Calculated properties

cubic BaO(100) covered by monoclinic NbAs₂(201̄) by r²SCAN+rVV10 with HSE06 band edges (remark: this method failed a lab check: a barrier's change between two metals on one substrate) => n-SBH 2.44 eV, p-SBH 0.791 eV